Computed values

- Ge<sub>7</sub>In<sub>16</sub>PdS<sub>32</sub> [C2/m], (001) face: r2SCAN meta-GGA surface energy 0.1 J/m2
- Bi<sub>4</sub>O<sub>19</sub>Rh<sub>6</sub> [P1]: r2SCAN meta-GGA shear modulus 44 GPa, Young's modulus 98 GPa